Calculated properties

reedmergnerite (NaSi₃BO₈)
functional: hybrid DFT (HSE06)
theoretical least direct gap: 7.19 eV

CsPbI₂Br (Pnma, #62)
functional: HSEsol
theoretical least direct gap: 2.25 eV